DFT results

a Zr4N5(100) slab (I4/m, no. 87) was studied in r2SCAN, where its surface energy per unit area equals 1.47 J m⁻².

Within r2SCAN, Li6Ba2MgO6 (R-3, no. 148) is found to have a magnetic moment per atom of 0.00 μ_B/atom.

Within r2SCAN, Na4RhH4F (I4/m) is found to have a cell volume per atom of 14.1 Å3/atom.

The (010) surface of PbSe (Cmcm) was studied in r2SCAN+rVV10, where its surface energy per unit area equals 0.25 J m⁻².

K2Hf3Pd9As3P4 (P-6, no. 174) was studied in r2SCAN+rVV10, where its E_f equals -0.76 eV/atom.

Hf12Re5Os4Au5 (P4/mmm) was studied in r2SCAN, where its magnetic moment per atom equals 0.00 μ_B/atom.

Within r2SCAN, the (100) surface of CsBaBiTeO6 (F-43m) (remark: may be polar) is found to have a surface energy per unit area of 0.77 J m⁻².

Tl2Mg10Cd4InAlSe16 (Pm) was studied in r2SCAN, where its magnetic moment per atom equals 0.00 μ_B/atom.